Simulation summary

r2SCAN+rVV10, against HSE06's band edges gives interstitial H in Cu2BeGeSe4 in I-4 a H⁺ interstitial formation energy at the valence band edge of 1.26 eV.

r2SCAN, against HSE06's band edges gives H in an interstitial position (H(i)) in stannite copper cadmium germanium selenide in I-42m a H⁺ interstitial formation energy at the valence band edge of 1.10 eV.